First-principles data

## Rb4SiO4 [C2/c, monoclinic]
DFT (r2SCAN) results
mean Bader basin volume (Rb): 25.9 Å³
mean Bader basin volume (Si): 3.0 Å³
mean Bader basin volume (O): 18.4 Å³

## La2Pd5Ge2 [P4/mmm]
DFT (r2SCAN) results
electrons per atom (filled shells, La 5d): 2.0
band centre from the Fermi level (filled shells, La 5d): -2.85 eV
electrons per atom (filled shells, La 4f): 0.2
band centre from the Fermi level (filled shells, La 4f): -2.48 eV
electrons per atom (filled shells, Pd 4d): 9.3
band centre from the Fermi level (filled shells, Pd 4d): -3.20 eV

## BiNiON [P4/nmm, tetragonal]
DFT (r2SCAN) results
remark: elastically unstable
density: 9.14 g/cm³

## Na2CeGeTe4 [P2/m, monoclinic]
r2SCAN+rVV10 results
field gradient Vzz (Ge): 2.24 ×10²¹ V/m²
field gradient's asymmetry (Ge): 0.27
quadrupole coupling size (Ge): 10.6 MHz
highest NQR line (Ge): 1.76 MHz

## (NH4)2(N2H6)(SO4)2 [P-1, triclinic]
r2SCAN+rVV10 results
mean Bader basin volume (N): 13.2 Å³
mean Bader basin volume (H): 2.2 Å³
mean Bader basin volume (S): 3.6 Å³
mean Bader basin volume (O): 16.2 Å³

## Cs3Pm2DySe6 [C2/m, monoclinic]
r2SCAN+rVV10 results
nearest neighbours (Dy–Se): 2.89 Å
nearest neighbours (Pm–Se): 2.95 Å
nearest neighbours (Cs–Se): 3.56 Å

## NaLiMn(CO3)(PO4) [P21, monoclinic]
r2SCAN+U results
magnetisation: 0.33 T

## LiTl2AsI6 [R3, rhombohedral]
r2SCAN+rVV10 results
field gradient Vzz (Li): 0.012 ×10²¹ V/m²
field gradient's asymmetry (Li): 0.00
quadrupole coupling size (Li): 0.012 MHz
highest NQR line (Li): 0.006 MHz
field gradient Vzz (As): -0.47 ×10²¹ V/m²
field gradient's asymmetry (As): 0.00